Simulation summary

Compound  Space group  Case  Method  Remark  Result
Ta2Co2AlSb  I-42d  -  DFT-HSE06  -  cell volume per atom 16 Å³ per atom
GdGaO$_3$  Pm$\bar{3}$m, cubic  -  DFT-PBEsol  -  reflectivity R(λ = 589 nm) 21.62 %; optical constant n at 589 nm 2.701; k at 589 nm 0.297; optical constant n at 193 nm 2.563; k at 193 nm 1.294
Ta$_3$AsS$_6$  P2$_1$/m, monoclinic  -  HSE06+D3(BJ)  -  calculated energy band gap 0.0 eV
Cu$_2$MnI$_4$  Fmm2, orthorhombic  -  MACE-MPA-0+D3(BJ) (machine-learned potential)  -  cell volume per atom 30 Å³ per atom
Ca$_2$Ni$_3$  P$\bar{3}$m1, trigonal  in the Sr$_2$Ni$_3$ lattice  MS-B86bl  -  density of states within about 0.2 eV of the Fermi energy 0.902 states/eV per atom
BaLa$_2$Ir  R$\bar{3}$m, rhombohedral  +0.5% (0001) biaxial strain  PET-OMat-S (machine-learned potential)  -  ΔE vs. the undeformed cell 0.351 meV/atom; direction-averaged in-plane stress σ$_{ip}$ (positive for tension) 0.274 GPa
KZnCl$_3$  Pm$\bar{3}$m, cubic  -  SCAN+rVV10  -  formation enthalpy -1.7 eV/atom
body-centered cubic W  -  -  DFT (LDA)  doubtful: the pseudopotential, basis or grid may have caused an error  density of states within about 0.2 eV of the Fermi energy 0.591 states/eV per atom